Computed values

crystal	case	functional	remark	MTCS at 100 eV [Å²]	MTCS at 300 eV [Å²]	MTCS at 1000 eV [Å²]	MTCS at 3000 eV [Å²]
two-atom system of uncharged O and Sn in free space	lowest electronic state found, classical scattering by the repulsive part of the potential, by centre-of-mass energy	scalar-relativistic ωB97M-V	not checked against measurements	3.08	1.80	0.890	0.405